DFT results

Mg2Mo3O8 (P63mc), Ge substituting for O (next to 2 Mg and 2 Mo), 1 in 16 | WC (remark: doubtful: it includes the strain energy of another functional's geometry) | substitution energy E_sub 6.01 eV
zinc-blende CdSe (F-43m), (110) surface, 6.5 Å film | r2SCAN+rVV10 | E_vac − E_VBM 5.89 eV [expt.: CdSe (wurtzite, P63mc): ionisation energy = 6.62 eV ((110) face, photothreshold)]
YGe3 (Cmcm), (110) surface, 11.8 Å film | PBEsol | electron work function 3.14 eV
Pt2Cu (Pnma, orthorhombic), (001)-oriented surface, 12.2 Å film | r²SCAN | surface formation energy 1.81 J m⁻²
Zn4SiGe3As8 (C2, monoclinic) | r²SCAN | volumetric mass density 5.123 g cm⁻³ | mean distance to the closest neighbouring atom 2.396 angstrom | cell parameter a 7.986 angstrom | b lattice parameter 11.22 angstrom | unit-cell parameter c 8.010 angstrom | lattice angle β of the conventional cell 90.05 degrees
SrAu6Ge (R-3m, rhombohedral) | r²SCAN | cell parameter a 6.880 angstrom | unit-cell parameter c 12.92 angstrom | volumetric mass density 12.62 g cm⁻³ | mean distance to the closest neighbouring atom 2.640 angstrom | shortest interatomic distance d_min 2.537 angstrom
Nb4O5 (P42/nmc, tetragonal), N incorporated on the O sublattice (NO) (site 1 of 2), 10% N | r²SCAN | near-Fermi-level density of states (DOS, window half-width ≈ 0.4 eV) 0.345 states/eV per atom
Cs2IrClBr5 (I4mm), (100) surface, 14.7 Å film | LDA (remark: doubtful: it includes the strain energy of another functional's geometry) | surface formation energy 0.19 J m⁻²
InCoTiS3 (P21/m, monoclinic), neutral native S interstitial (S_i), 36-atom cell, from the pure elements | PBEsol | energy of formation 0.21 eV
Ta16Cu2Au2Al3Ga (I422, tetragonal) | PET-MAD-S 1.6 (machine-learned potential) | mean atomic volume 17.0 Å³ per atom
Y4Cu4O4Se3S (I4mm, tetragonal) | PBEsol | effective mass of electrons 0.25 mₑ
Cu8Ti3 (C2/m) | r²SCAN | mean bond length at the Ti site for 12-fold coordination 2.635 angstrom
HfPdAu2 (Pmmn, orthorhombic), neutral Au vacancy (VAu), 32-atom cell, from the pure elements | MACE-MPA-0 (machine-learned potential) | energy of formation 1.46 eV
RuWNiCuAl4 (Fmm2, orthorhombic) | BLYP (remark: doubtful: it includes the strain energy of another functional's geometry) | ΔH_mix relative to Ru2NiCuAl4 (Pmmm) and W2NiCuAl4 (Pmmm) 11.76 meV atom⁻¹
SnGe3 (I-42d, tetragonal), (110)-oriented surface, 10.4 Å film, hydrogen-capped | mBEEF | CBM depth below vacuum 3.88 eV
Ni2SnAs (Pmmn, orthorhombic), (001)-oriented surface, 19.5 Å film | MACE-MPA-0 (machine-learned potential) | surface formation energy 0.86 J m⁻²
La3RhNi2Sn3 (P-62m, hexagonal), (10-10)-oriented surface, 12.8 Å film | BEEF-vdW | electron work function 2.97 eV
Ta8V (I4/mmm, tetragonal) | HSE06 (remark: doubtful: it includes the strain energy of another functional's geometry) | ΔH_f 0.02 eV per atom
TaNbNi (Fmmm, orthorhombic), neutral Ni vacancy (VNi), 36-atom cell | r²SCAN | near-Fermi-level density of states (DOS, window half-width ≈ 0.4 eV) 0.935 states/eV per atom
YZrCo2 (P4/mmm, tetragonal) | HSE06 | near-Fermi-level density of states (DOS, window half-width ≈ 0.4 eV) 0.446 states/eV per atom | spin polarization ratio near the Fermi energy 22.21 % | maximum site-projected spin moment 1.613 μ_B
In3Ti2SnO6 (C2/m, monoclinic) | HSE06 (remark: doubtful: the cell isn't fully relaxed) | magnetic moment per atom 0.24 μB per atom
MgCd2STe2 (Imm2, orthorhombic), (010)-oriented surface, 6.6 Å film | r²SCAN | E_vac − E_VBM 5.83 eV
Ti2TaNi (P4/mmm), (110) surface, 8.4 Å film | r²SCAN | calculated bandgap 0.00 eV
AuAl (I4/mcm, tetragonal), (100)-oriented surface, 13.1 Å film | PBEsol | near-Fermi-level density of states (DOS, window half-width ≈ 0.2 eV) 0.277 states/eV per atom
Ge2Si7C (R3m, rhombohedral), neutral Si vacancy (VSi) (site 1 of 7), 30-atom cell | HSE06 | near-Fermi-level density of states (DOS, window half-width ≈ 0.4 eV) 0.083 states/eV per atom
Fe3CoNi (P4mm), (110) surface, 6.9 Å film | HISS (remark: doubtful: it includes the strain energy of another functional's geometry) | surface formation energy 1.31 J m⁻²
KAuBr3 (C2/m, monoclinic) | r²SCAN (remark: doubtful) | directionally averaged hole effective mass (harmonic mean) 0.632 mₑ
TiMnSb (Pnma, orthorhombic) | PBEsol | lowest zone-center optical phonon frequency (negative if imaginary) 52.84 cm⁻¹
Nb3MoCo3 (P6mm, hexagonal) | PET-OMat-S (machine-learned potential) | compression modulus 194 GPa
TiPd2 (C2/m, monoclinic) | r²SCAN | cell parameter a 4.601 angstrom | b lattice parameter 8.642 angstrom | unit-cell parameter c 3.074 angstrom | volumetric mass density 9.510 g cm⁻³ | mean distance to the closest neighbouring atom 2.674 angstrom | mean bond length at the Ti site for 12-fold coordination 2.789 angstrom
V5CAs3 (P63/mcm), Mo substituting for V (8-fold site), 1 in 20 | LDA | near-Fermi-level density of states (DOS, window half-width ≈ 0.4 eV) 0.881 states/eV per atom
VMo2CrN4 (P3m1, trigonal), neutral vanadium-on-Mo antisite defect (site 1 of 2), 32-atom cell | PBEsol+DMFT | largest paramagnetic-state d-shell local moment at long times 0.647 μ_B | largest instantaneous d-shell magnetic moment 1.996 μ_B